Simulation summary

1. SrPbHfTiO6 in I-4: SevenNet-l3i5 (machine-learned potential) formation energy -2.84 eV/atom
2. LiNbO3-type LiTaO3: DFT (PBE) (remark: doubtful: it includes the strain energy of another functional's geometry) formation energy -2.71 eV/atom [experiment: formation enthalpy -1419.2 kJ/mol (hexagonal, 298 K)]
3. monoclinic Hf7NbN8 in C2/m: SevenNet-l3i5 (machine-learned potential) formation energy -1.70 eV/atom
4. trigonal WMoS3Se in P3m1: DFT (PBE) (remark: doubtful: it includes the strain energy of another functional's geometry) formation energy -0.82 eV/atom